Simulation summary

Crystal & Functional & Result \\
\hline
gas-phase ligand exchange between TaH2I3 and AlH3 to form TaH3I2 and AlH2I & ωB97X-D3(BJ) & r_Ta–H (new bond in product 1) 1.72 angstrom; BO_Mayer(Ta–H) of the new bond in product 1 0.95; Hirshfeld partial charge on the Ta atom of the first product 0.38 e; interatomic distance R(Al-I) of the newly created bond in the second product 2.45 angstrom; second-product Mayer bond order for the newly created Al–I bond 1.20; Hirshfeld charge on Al in the second product 0.46 e \\
gas-phase ligand exchange between TaCl5 and GeH4 to form TaHCl4 and GeH3Cl & ωB97X-D3(BJ) & r_Ta–H (new bond in product 1) 1.73 angstrom; BO_Mayer(Ta–H) of the new bond in product 1 0.96; Hirshfeld partial charge on the Ta atom of the first product 0.58 e; interatomic distance R(Ge-Cl) of the newly created bond in the second product 2.15 angstrom; second-product Mayer bond order for the newly created Ge–Cl bond 1.01; Hirshfeld charge on Ge in the second product 0.33 e \\
gas-phase insertion TaH3Cp2 + SiH2 → TaH2(SiH3)Cp2 & ωB97X-D3(BJ) & separation in the product of the tantalum and hydrogen atoms whose bond was cleaved 3.45 angstrom; Mayer bond order of the broken Ta-H bond in the product 0.00; distance between the newly bonded Ta and Si atoms in the product 2.58 angstrom; Mayer bond order of the new Ta-Si bond in the product 0.92; distance between the newly bonded Si and H atoms in the product 1.50 angstrom; Mayer bond order of the new Si-H bond in the product 0.93 \\